{"formula": "Mg2Sc3MnS8", "sg": "R-3m, no. 166", "xc": "r2SCAN", "unit-cell parameter a [angstrom]": 7.494, "c [angstrom]": 18.22}
{"formula": "argentic fluoride (AgF2)", "sg": "I4/mcm, no. 140", "case": "(101) surface plane, 8.6 Å film", "xc": "MS0", "remark": "doubtful: it includes the strain energy of another functional's geometry", "surface energy [J/m^2]": 0.38}
{"formula": "Sc3Ti2TaN6", "sg": "C2/m, no. 12", "case": "Nb_Ti, 1 in 6", "xc": "r2SCAN", "substitution energy E_sub [eV]": 1.42}
{"formula": "Y5Co2Pt", "sg": "Fmmm, no. 69", "case": "Ni_Co, 1 in 8", "xc": "r2SCAN", "D(E) averaged from about 0.4 eV below to about 0.4 eV above EF [states/eV per atom]": 0.859}
{"formula": "Zr8N2O(010) surface", "sg": "C2/m, no. 12", "case": "7.6 Å film", "xc": "PBEsol", "surface energy [J/m^2]": 2.20}
{"formula": "Ir6Al2B", "case": "(111) film, about 9 Å thick (on the ordered crystal's own axes), with Ga for the outermost Al", "xc": "LDA", "computed band-gap energy [eV]": 0.00}
{"formula": "ordered Ba0.5Ca0.5Au", "sg": "P4/mmm, no. 123", "case": "Sr_Ca, 1 in 8", "xc": "r2SCAN", "substitution energy E_sub [eV]": 0.12}
{"formula": "PdIn", "sg": "Pm-3m, no. 221", "case": "Nb_In, 1 in 16", "xc": "r2SCAN", "D(E) averaged from about 0.4 eV below to about 0.4 eV above EF [states/eV per atom]": 0.433}
{"formula": "BiSb3Se4Te2", "sg": "Cm, no. 8", "case": "2D form, 1 layer", "xc": "r²SCAN+D3(BJ)", "VBM depth below vacuum [eV]": 5.72}
{"formula": "Co3Zn(11-20) surface", "sg": "R-3m, no. 166", "case": "6.3 Å film", "xc": "HISS", "electron work function [eV]": 4.27}
{"formula": "Ta4AuC2As", "sg": "P-6m2", "case": "(11-20) surface, 8.1 Å film", "xc": "HISS", "electron work function [eV]": 4.22}
{"formula": "HfPd2In", "sg": "P4/mmm, no. 123", "xc": "PBEsol", "cell volume per atom [Å³/atom]": 17.7}
{"formula": "ordered HfS0.5Se1.5", "case": "neutral V_Se (site 2 of 3) in a sheet, 36-atom cell", "xc": "HSE12", "remark": "doubtful", "net spin magnetisation per cell [Bohr magnetons]": 0.000}
{"formula": "YScIn2N4(110) surface", "sg": "P4mm, no. 99", "case": "11.7 Å film", "xc": "r²SCAN+SOC", "electron affinity (EA) [eV]": 2.83}
{"formula": "Li3NbO4", "sg": "I-43m", "case": "Mn substituting for Li, 1 in 12", "xc": "DD-r²SCANH", "computed ε(lowest unoccupied) − ε(highest occupied) [eV]": 2.579, "net spin magnetisation per cell [Bohr magnetons]": 4, "max. atomic spin moment ms [Bohr magnetons]": 4.462}
{"formula": "MnCo2Sn3", "sg": "Cmmm", "xc": "PBEsol+DMFT", "computed band-gap energy [eV]": 0.00}
{"formula": "Ru2Rh3Pt4", "sg": "C2/m", "case": "(100) surface, 16.4 Å film", "xc": "HSE06", "D(E) averaged from about 0.2 eV below to about 0.2 eV above EF [states/eV per atom]": 0.911}
{"formula": "IrCo7Ni2", "sg": "C2/m, no. 12", "xc": "r2SCAN", "net spin moment [μ_B/atom]": 1.51}
{"formula": "Pt2Pd2Ni5", "sg": "C2/m, no. 12", "xc": "optPBE-vdW", "net spin moment [μ_B/atom]": 0.53}
{"formula": "Co4Pt3Pd2Ni(110) surface", "sg": "P4/mmm, no. 123", "case": "5.6 Å film", "xc": "r2SCAN", "surface energy [J/m^2]": 2.02}
{"formula": "Na2ThF6", "sg": "P321", "case": "(10-10) surface, 15.6 Å film", "xc": "HSE06", "VBM depth below vacuum [eV]": 9.38}
{"formula": "Ta2Mo5", "sg": "I4/mmm", "xc": "EAM (force field)", "remark": "without LO-TO splitting", "highest Γ-point phonon frequency [cm-1]": 233}
{"formula": "Pd8AuIn2(001) surface", "sg": "Immm, no. 71", "case": "18.0 Å film", "xc": "r2SCAN", "⟨dNN⟩ [angstrom]": 2.704, "film thickness (nucleus to nucleus) [angstrom]": 16.78, "smallest interatomic separation [angstrom]": 2.652}
{"formula": "Nb3Cu2", "sg": "I4/mmm", "case": "(110) surface, 4.6 Å film", "xc": "r2SCAN", "D(E) averaged from about 0.2 eV below to about 0.2 eV above EF [states/eV per atom]": 0.995}